Simulation summary

- orthorhombic Pr6N3S4Br in Pnma: r2SCAN shifted to the HSE06 gap (remark: 4f levels left out) calculated optical absorption onset relative to Eg 0.41 eV, direct-transition absorption onset at α = 10 × 10⁴ cm⁻¹ 3.46 eV, direct absorption coefficient at 589 nm 0.00 per μm, ideal solar cell efficiency η (thickness L = 0.5 μm, direct absorption) 10.1 %
- rhombohedral Er7IrI12 in R-3: r2SCAN+rVV10 shifted to the HSE06 gap (remark: 4f levels left out) calculated optical absorption onset relative to Eg 0.14 eV, direct-transition absorption onset at α = 10 × 10⁴ cm⁻¹ 1.22 eV, direct absorption coefficient at 589 nm 5.4 per μm, ideal solar cell efficiency η (thickness L = 0.5 μm, direct absorption) 19.9 %
- rhombohedral CaRh2TeO6 in R3: r2SCAN shifted to the HSE06 gap calculated optical absorption onset relative to Eg 0.55 eV, direct-transition absorption onset at α = 10 × 10⁴ cm⁻¹ 2.68 eV, direct absorption coefficient at 589 nm 0.00 per μm, ideal solar cell efficiency η (thickness L = 0.5 μm, direct absorption) 9.2 %
- Ag2CuAuF6 in P-1: r2SCAN shifted to the HSE06 gap calculated optical absorption onset relative to Eg 0.06 eV, direct-transition absorption onset at α = 10 × 10⁴ cm⁻¹ 2.64 eV, direct absorption coefficient at 589 nm 0.00 per μm, ideal solar cell efficiency η (thickness L = 0.5 μm, direct absorption) 9.9 %
- triclinic WS8Cl6 in P-1: r2SCAN+rVV10 shifted to the HSE06 gap calculated optical absorption onset relative to Eg 0.03 eV, direct-transition absorption onset at α = 10 × 10⁴ cm⁻¹ 1.75 eV, direct absorption coefficient at 589 nm 18 per μm, ideal solar cell efficiency η (thickness L = 0.5 μm, direct absorption) 31.7 %
- trigonal PbHgNpCl6 in P-31c: r2SCAN+rVV10 shifted to the HSE06 gap calculated optical absorption onset relative to Eg 0.05 eV, direct-transition absorption onset at α = 10 × 10⁴ cm⁻¹ 1.51 eV, direct absorption coefficient at 589 nm 1.8 per μm, ideal solar cell efficiency η (thickness L = 0.5 μm, direct absorption) 17.5 %
- monoclinic AgPS3 in C2/m: r2SCAN shifted to the HSE06 gap calculated optical absorption onset relative to Eg 0.33 eV, direct-transition absorption onset at α = 10 × 10⁴ cm⁻¹ 3.42 eV, direct absorption coefficient at 589 nm 0.00 per μm, ideal solar cell efficiency η (thickness L = 0.5 μm, direct absorption) 8.0 %
- monoclinic Tl2BaCeSe4 in P2/m: r2SCAN+rVV10 shifted to the HSE06 gap calculated optical absorption onset relative to Eg 0.58 eV, direct-transition absorption onset at α = 10 × 10⁴ cm⁻¹ 1.72 eV, direct absorption coefficient at 589 nm 8.7 per μm, ideal solar cell efficiency η (thickness L = 0.5 μm, direct absorption) 14.5 %